[binary-encounter-Bethe (BEB) theory on G0W0 levels//ωB97X-D3(BJ)] gaseous SiCl(SH), name: chloro(sulfanyl)silicon (remark: not checked against measurements): Maxwellian-averaged ionization rate coefficient at an electron temperature of 2 eV = 4e-16 m³/s, Maxwellian-averaged ionization rate coefficient at an electron temperature of 3 eV = 3.1e-15 m³/s, Maxwellian-averaged ionization rate coefficient at an electron temperature of 5 eV = 1.9e-14 m³/s, Maxwellian-averaged ionization rate coefficient at an electron temperature of 10 eV = 9.1e-14 m³/s
[PBEsol on rescaled r2SCAN geometries] diplatinum silicide in I4/mmm, unsupported nanowire of diameter 0.77 nm with its axis along [001], made, 18 atoms per unit cell, composition Pt12Si6, T = 300 K, transport along the wire axis (remark: not checked against measurements; run without spin, though it may be magnetic): ballistic conductance at -0.2 eV relative to the Fermi level = 0.230 G₀, ballistic conductance at -0.1 eV relative to the Fermi level = 1.79 G₀, ballistic conductance at +0.1 eV relative to the Fermi level = 2.67 G₀, ballistic conductance at +0.2 eV relative to the Fermi level = 1.54 G₀
[RPBE//rev-vdW-DF2] platinum adatom on Si-terminated PtSi(011) (lattice axes b < a < c) bearing 5.1 preadsorbed Cl atoms per square nanometre, lateral cell area: 1.58 nm² (remark: the same calculation in rev-vdW-DF2 missed its lab check on clean surfaces; the surface itself rearranges): formation energy with respect to Pt(s) = 0.96 eV, adsorption energy difference from the bare surface (positive if weaker) = 0.54 eV
[RPBE//r2SCAN+rVV10] 4H-SiC(11-20) covered with H, neutral N atom on Si's site, lateral cell area of 1.07 nm² (remark: r2SCAN+rVV10 missed its lab check; the dopant has lost some of that site's bonds): segregation energy from the fifth atomic layer to the top atomic layer, with that site's H gone to the gas as ½ H2 (negative if favourable) = -3.23 eV
[HISS] beta-gallia, Ca(Ga)–V(O), with the O site 3-coordinated by Ga (⟨d⟩ = 1.91 Å) and the Ga site 6-coordinated by O (⟨d⟩ = 2.00 Å), net spin moment 1 μ_B at q = +2, 0 μ_B at q = +1, q = +2 metastable (remark: such values missed their lab check): FWHM at 0 K of the luminescence from electron capture by a centre of charge +2 = 0.56 eV
[LAK ΔSCF on r2SCAN geometries] amorphous SiO2 between Ru(0001) electrodes with 1.1 more O per nm², Si atom (bonded to 3 O at 1.65 to 1.67 Å and 1 N at 1.65 Å; bonded to the added N; 5.4 Å into the amorphous SiO2 from the electrode's outer plane) at N on O's site (4.4 Å into the amorphous SiO2 from the electrode's outer plane) in a stack (remark: atoms' shifts narrowly missed their lab check; one small model of the interface; the oxide's binding energies are probably too high): Si 2p XPS peak position in binding energy (EF = 0, calibrated to one measured peak) = 101.38 eV
[PBEsol] gold in Fm-3m, 1/2⟨110⟩ 60-degree dislocation, slip vector 1/2⟨110⟩ on (111), line sense along ⟨110⟩, dipole configuration with 22 Å between the two cores (remark: not checked against measurements; the shear moduli aren't converged; includes a splitting whose width the cell sets): core energy for a core radius of one Burgers vector = 0.062 eV/Å
[r2SCAN with a full core hole] amorphous Ga-Zn oxide (Ga:Zn = 5:1), O atom (neighbours Ga at 1.84 Å (which has 5 O), Ga at 1.85 Å (4 O), Ga at 1.94 Å (5 O), Ga at 2.30 Å (5 O)), defect-free, quenched sample 2, 1 eV broadening, energy scale calibrated to ZnO's measured peak (remark: such values missed their lab check; a learned potential made the glass): leading-edge position of the O K-edge XAS at σ_abs = 0.25 Mb = 533.11 eV, spectral centroid Ec of the oxygen K-edge absorption in the range 528 to 548 eV = 539.67 eV, location of the 1st of 4 maxima in the O K-edge absorption cross-section = 534.9 eV, absorption peak position E_peak at the O K edge (peak 2 of 4) = 539.5 eV, O K-edge photoabsorption peak location (no. 3 of 4) = 543.2 eV, O K-edge XANES peak energy (peak 4 of 4) = 546.1 eV
[r2SCAN+rVV10] w-Al0.67Sc0.33N(0001) capacitor (Mo(110) electrodes, shorted, V = 0), 8 cation planes thick, ordered alloy with zigzag chains of the rarer cation, bcc Mo strained to fit the film, abrupt single-domain model, with W in place of the metal of the electrode's first plane at its top interface, polarized away from the top interface, planes counted from the interface that the polarization points away from (remark: not checked against measurements): average cation Bader charge in cation layer 1 = 2.18 e, average cation Bader charge in cation layer 2 = 2.22 e, average cation Bader charge in cation layer 3 = 2.22 e, average cation Bader charge in cation layer 4 = 2.22 e, average cation Bader charge in cation layer 5 = 2.22 e, average cation Bader charge in cation layer 6 = 2.22 e
[scalar-relativistic CCSD(T)] an isolated pair of neutral Ru and Pb atoms, lowest electronic state found, head-on collision, by centre-of-mass energy (remark: not checked against measurements): minimum approach distance at an energy of 1000 eV = 0.751 Å, minimum approach distance at an energy of 3000 eV = 0.551 Å
[r2SCAN+rVV10] short-circuited TiC(111)/HfO2(001)/TiC(111) capacitor with a polar Pca2_1 film and Ti-terminated electrodes, 8 cation layers thick, TiC (NaCl structure) strained to the film's in-plane lattice, single-domain state, abrupt interfaces, polarization zero at cubic fluorite (remark: not checked against measurements): principal strain ε_min of the electrode constrained to the film lattice (negative if compressive) = -1.5 %, higher principal epitaxial strain of the electrode on the film (tensile positive) = -1.3 %
[RPBE] a single Bi adatom on bare ZrN(100) (remark: the same calculation in r2SCAN+rVV10 missed its lab check on barriers; the program warned about an electronic state): minimum activation energy for surface diffusion by hopping = 0.572 eV
[BEEF-vdW on rev-vdW-DF2 geometries] bare Ag(111), ordered monolayer of the amine C12H27N (R-NH2 → RNH2*, R = dodecyl), 5.56 molecules per nm², 2 per cell (remark: not checked against measurements): work function of the surface without the monolayer = 4.65 eV
[r2SCAN ΔSCF on r2SCAN+rVV10 geometries] bare, unpassivated (110) In0.5Ga0.5As, Ru atom (bonded to 4 O, and to As of the surface) of intact adsorbed RuO4, surface coverage 0.69 nm⁻² (remark: not checked against measurements; the alloy is an ordered stand-in; a bond of the surface opens; less sure for a transition metal in a compound): Ru 3d5/2 XPS shift due to initial-state effects, relative to Ru with 4 bonded O neighbors in RuO4 vapor = -3.72 eV
[HSE06] hexagonal boron nitride, Mg(B)–Mg(B), at the measured lattice, charge -1, spin 1/2, about C1 symmetry, nucleus: Mg with 4 N at 1.89 to 2.37 Å, part of the defect, 2.0 Å from the atom with the most spin (remark: this charge is never the stable one; the isotropic part lacks core polarization): principal value of A(²⁵Mg) with the lowest magnitude = 4.58 MHz, ²⁵Mg principal hyperfine coupling constant of intermediate magnitude = 6.30 MHz, principal value of A(²⁵Mg) with the greatest magnitude = 6.43 MHz
[r2SCAN+rVV10] a Ga dangling bond (backed by three N) near the interface of SiO2 on the polar faces of Al0.25Ga0.75N, 0.6 Å into the Al0.25Ga0.75N from interface 1, the metal face, (0001), of Al0.25Ga0.75N against SiO2, total charge 0, reaction: among the atoms of Ga-H + H2O, a step that breaks Ga-H, Ga-O and O-H and forms Al-O, Ga-O and H-H (remark: one path at one site in one model; may include a change elsewhere in the stack; not checked against measurements): ΔEIS relative to a lone neutral passivated DB and H2O gas = -1.76 eV, final-state energy EFS measured from the neutral passivated site and gas-phase H2O at infinite separation = -0.83 eV